ordered Zr<sub>0.5</sub>Ti<sub>0.5</sub>S<sub>3</sub> (Pm) by r2SCAN+rVV10 → crystal density 3.48 g/cm^3, energy relative to the most stable decomposition products 17 meV per atom, cohesive energy per atom 4.95 eV/atom
Ca<sub>4</sub>GeN<sub>4</sub> (P2<sub>1</sub>/c), Fe at an interstitial site by r2SCAN, against HSE06's band edges → donor depth below E<sub>c</sub> 0.24 eV, trap depth of the deepest defect level, relative to the nearest band edge 1.00 eV
orthorhombic La<sub>2</sub>CoO<sub>4</sub> by r2SCAN → area fraction of {001} facets in the Wulff shape 8.6 %
MgHg2S3 (Imm2), Cu on Hg's site by r2SCAN+rVV10, against HSE06's band edges → acceptor level above the VBM 0.90 eV, trap depth of the deepest defect level, relative to the nearest band edge 0.64 eV
Cu<sub>2</sub>GeTeS<sub>2</sub> (Imm2), Ta substitutional on Cu by the study of a defect (r2SCAN, against HSE06's band edges) → mid-gap defect formation energy in the most favourable chemical-potential limit 3.30 eV
ZnBeSi<sub>2</sub>N<sub>4</sub> (1 1 0) surface (I-4) by r2SCAN+rVV10 (remark: from the mean of two faces 0.9 eV apart) → electron affinity (semilocal DFT) 2.68 eV, ionization potential (semilocal DFT) 6.68 eV
Au32C (Pm-3m), no spin by r2SCAN → crystal density 18.33 g/cm^3, cohesive energy per atom 3.41 eV/atom, density of states at the Fermi energy 0.344 per eV per atom
ordered ZnSe<sub>0.5</sub>S<sub>0.5</sub> (P-4m2) by r2SCAN+D4 → net magnetic moment μ 0.0 μB/atom
Cu3VSe4 (P-43m) by HSE06 → net magnetic moment μ 0.0 μB/atom
Pd4Al3Ge (R3), (3-1-21) surface by r2SCAN → surface energy γ 1.4 J/m^2
Fe<sub>4</sub>Ge (1 2 1) surface (I4/m) by RPBE → E<sub>ad</sub> of H using RPBE -0.56 eV, E<sub>ad</sub> of N using RPBE -0.81 eV, RPBE adsorption energy difference E<sub>ads</sub>(H) − E<sub>ads</sub>(N) 0.253 eV
KAlSiO4 (P31c), (10-10) surface by r2SCAN+rVV10 → ionization potential 4.4 eV
Ba<sub>2</sub>SeO<sub>5</sub> (1 1 0) surface (I4mm) by r2SCAN (remark: a learned potential puts a cut that couldn't be used 0.13 J/m² lower) → ionization potential (semilocal DFT) 3.79 eV, electron affinity (semilocal DFT) 1.04 eV
ZnBeGe<sub>2</sub>N<sub>4</sub> (Pc) by r2SCAN+rVV10 → net magnetic moment μ 0.0 μB/atom
Hf3Cu2Ge3 (Cmcm) by a learned potential, on slabs that it relaxed and DFT didn't → Wulff-averaged surface energy from slabs optimized by a machine learning interatomic potential without DFT relaxation 1.87 J/m^2, relative area of the predominant {hkl} family on the equilibrium crystal shape (ECS), from MLIP-optimized slabs without DFT reoptimization 23.7 %, Wulff shape flatness (MLIP-relaxed slabs, no DFT relaxation) 1.09, equilibrium morphology elongation (slabs optimised with an ML potential, not with DFT) 1, ECS sphericity from MLFF-relaxed slabs without DFT relaxation 0.95
MnAl<sub>2</sub>Si (1 1 1) surface (P4<sub>2</sub>/mnm) by r2SCAN (remark: on (111), next to Mn) → dissociative adsorption barrier of gas-phase CH<sub>4</sub> (r2SCAN) 0.452 eV, activation barrier E<sub>a</sub> for CH<sub>4</sub>(ads) dissociation calculated with the r2SCAN functional 0.64 eV, r²SCAN transition state energy for dissociative chemisorption of CH<sub>4</sub> 0.45 eV